Simulation summary

monoclinic ScICl4 in C2/m, No. 12 was studied in r2SCAN+rVV10, where its static permittivity equals 11.

CsGaTe2 in C2/c was studied in r2SCAN+rVV10, where its static permittivity equals 9.

tetragonal K2OSeCl4 in P4mm, No. 99 was studied in r2SCAN, where its static permittivity equals 10.

Within r2SCAN+rVV10, Ba2ReO5(CN) in Pm is found to have a static permittivity of 10.

Within HSE06, Fr2SiF6 in Fm-3m is found to have a static permittivity of 6.

Within r2SCAN+D4, monoclinic Cd2At2IO9(IO3) in P21, No. 4 is found to have a static permittivity of 15.

Cs2TlBiCl6 in R-3 was studied in r2SCAN+rVV10, where its static permittivity equals 12.

Within r2SCAN+rVV10, monoclinic Na2Be3Al2F14 in P21, No. 4 is found to have a static permittivity of 4.

orthorhombic LiCdInO3 in Imm2, No. 44 was studied in r2SCAN, where its static permittivity equals 18.

Within r2SCAN, monoclinic CaZn(SCN)4 in C2, No. 5 is found to have a static permittivity of 6.

Within r2SCAN+rVV10, Hg2Sn3S8 in R-3m is found to have a static permittivity of 16.

trigonal dipotassium hexafluorostannate in P-3m1, No. 164 was studied in r2SCAN, where its static permittivity equals 7.

Within r2SCAN, Ca2ScAsO6 in R-3 is found to have a static permittivity of 27.

Within HSE06, monoclinic Li3BrF6 in Cm, No. 8 is found to have a static permittivity of 8.

Within r2SCAN, Sc2ZrO5 in P-1 is found to have a static permittivity of 23.

TaO(AsO4) in P212121 was studied in r2SCAN, where its static permittivity equals 17.